First-principles data

Calculations on Zr2ReTc3 [R-3m] with r2SCAN yield an atomic volume of 17.1 Å³ per atom.